First-principles data

We ran HSE06 hybrid DFT on La3Mg4Sc (P4/mmm) and found that its calculated VBM–CBM gap is 0.00 eV.
We ran LDA (VWN) on Sc2InSe (R3m) and found that its density of states within about 0.2 eV of the Fermi energy is 0.694 states/eV per atom and its Fermi velocity averaged over the Fermi surface is 3.264 10⁵ m/s.